MgAlGaHfO<sub>6</sub> in R3 by r2SCAN+rVV10 (remark: doubtful) -> directional harmonic mean hole mass ⟨1/m<sub>h</sub>*⟩⁻¹ 2.620 m₀